First-principles data

According to LDA, La6Mn2InGaS14 (P3) (remark: not the ground state; doubtful: it includes the strain energy of another functional's geometry) has an energy of mixing from La3MnGaS7 and La3MnInS7 in the P63 structure of 1.694 meV/atom.